Simulation summary

formula, system, method, nitrogen-14 hyperfine interaction tensor eigenvalue closest to zero [MHz], intermediate-magnitude principal value of the ¹⁴N hyperfine tensor [MHz], largest-magnitude principal component of the nitrogen-14 hyperfine interaction [MHz], core spin-polarisation contribution to the ¹⁴N Fermi contact term [MHz]
w-aluminum nitride, "Al-site Ir (Ir_{Al}), charge -1, spin 3/2, about C3v symmetry, nucleus: N with 4 Al at 1.89 to 1.90 Å, 3.23 Å from the atom with the most spin", hybrid DFT (HSE06), 1.75, 1.75, 2.90, -0.26